{"formula": "C12H12S4", "sg": "P21/c, no. 14", "xc": "optB88-vdW", "hole mass (harmonic mean over directions) [m_e]": 0.900}
{"formula": "Ni4Cu5Sn3", "sg": "P3m1, no. 156", "xc": "MACE-MPA-0 (machine-learned potential)", "lowest optical phonon at the zone centre (negative if imaginary) [cm⁻¹]": 35.27}
{"formula": "RbNa2AgO2", "sg": "I4/mmm", "xc": "MACE-MPA-0 (machine-learned potential)", "volume [Å³/atom]": 19}
{"formula": "CoNi5In2", "sg": "I4/mmm, no. 139", "xc": "r2SCAN-L", "net magnetic moment [μB/atom]": 0.3}
{"formula": "Al7P6Sb", "sg": "Cm, no. 8", "case": "at 2 GPa", "xc": "r2SCANh", "theoretical band gap [eV]": 1.2}
{"formula": "AgF2H", "sg": "R-3m", "xc": "r²SCAN", "lowest optical phonon at the zone centre (negative if imaginary) [cm⁻¹]": 114.9}
{"formula": "C12H18Cd2Cl4N6Se2", "sg": "P-1, no. 2", "xc": "PET-OMat-S+D3(BJ) (machine-learned potential)", "volume [Å³/atom]": 12}
{"formula": "Nb3Ru2Mo3", "sg": "Immm, no. 71", "xc": "HSE06", "volume [Å³/atom]": 16}